DFT results

With r2SCAN+U, we obtain for A-site-ordered perovskite Fe₄Cu₃YO₁₂ a magnetic moment per atom of 0.00 Bohr magnetons per atom.
With r2SCAN, we obtain for stoiberite (V₂Cu₅O₁₀) a magnetic moment per atom of 0.06 Bohr magnetons per atom.